Computed values

Si (#227), ordered alloy with B substituting for 1 of 16 Si atoms, neutral Si15B cell of symmetry F-43m, in shear on (111) along [11-2], other stresses relaxed / r²SCAN / strain normal to the plane (at 1.4% shear strain): 0.0 % / strain normal to the plane (at 3.5% shear strain): -0.1 % / strain normal to the plane (at 7% shear strain): -0.1 % / strain normal to the plane (at 10.5% shear strain): -0.2 % / strain normal to the plane (at 14% shear strain): -0.3 % / strain normal to the plane (at 17.5% shear strain): -0.2 %
AlN (#186), ordered alloy with Be substituting for 1 of 8 Al atoms, wurtzite structure, neutral Al7BeN8 cell of symmetry P3m1, in shear on (10-10) along [-12-10], other stresses relaxed / r²SCAN / strain normal to the plane (at 1.4% shear strain): 0.0 % / strain normal to the plane (at 3.5% shear strain): -0.1 % / strain normal to the plane (at 7% shear strain): -0.2 % / strain normal to the plane (at 10.5% shear strain): -0.1 % / strain normal to the plane (at 14% shear strain): 0.2 % / strain normal to the plane (at 17.5% shear strain): 0.8 %
AlRu (#221), in shear on (112) along [-1-11], other stresses relaxed / r²SCAN (remark: past the first instability in r2SCAN) / strain normal to the plane (at 24.5% shear strain): 3.6 % / strain normal to the plane (at 25.4% shear strain): 3.8 % / strain normal to the plane (at 26.2% shear strain): 4.0 % / strain normal to the plane (at 28% shear strain): 4.5 %
Au (#225), in shear on (001) along [100], other stresses relaxed / r²SCAN / strain normal to the plane (at 7% shear strain): 1.9 % / strain normal to the plane (at 10.5% shear strain): 3.5 %
Al₂O₃ (#167), corundum-type structure, in shear on (0001) along [2-1-10], other stresses relaxed / r²SCAN / strain normal to the plane (at 19.2% shear strain): 2.5 % / strain normal to the plane (at 21% shear strain): 4.6 %
NTi (#225), under a constant hydrostatic pressure of 4 GPa, in shear on (110) along [1-10], other stresses relaxed, stress and strain counted from the hydrostatic state / r²SCAN (remark: past the first instability in r2SCAN) / strain normal to the plane (at 14% shear strain): 2.8 % / strain normal to the plane (at 17.5% shear strain): 4.4 % / strain normal to the plane (at 21% shear strain): 6.2 % / strain normal to the plane (at 24.5% shear strain): 8.2 % / strain normal to the plane (at 28% shear strain): 10.3 %
Ta (#229), in shear on (123) along [11-1], other stresses relaxed / r²SCAN / strain normal to the plane (at 24.5% shear strain): 0.9 % / strain normal to the plane (at 24.9% shear strain): 1.0 % / strain normal to the plane (at 25.4% shear strain): 1.2 % / strain normal to the plane (at 26.2% shear strain): 1.6 %
CoSi2 (Fm-3m), fluorite-type structure, in shear on (001) along [100], other stresses relaxed / r²SCAN (remark: past the first instability in r2SCAN) / strain normal to the plane (at 10.5% shear strain): -1.2 % / strain normal to the plane (at 14% shear strain): -2.0 % / strain normal to the plane (at 15.8% shear strain): -2.4 % / strain normal to the plane (at 17.5% shear strain): -2.8 % / strain normal to the plane (at 21% shear strain): -3.1 % / strain normal to the plane (at 24.5% shear strain): -3.3 %
Al (#225), under a constant hydrostatic pressure of 8 GPa, in shear on (111) along [11-2], other stresses relaxed, stress and strain counted from the hydrostatic state / r²SCAN / strain normal to the plane (at 1.4% shear strain): 0.0 % / strain normal to the plane (at 3.5% shear strain): 0.1 % / strain normal to the plane (at 7% shear strain): 0.4 % / strain normal to the plane (at 10.5% shear strain): 0.9 % / strain normal to the plane (at 14% shear strain): 1.4 %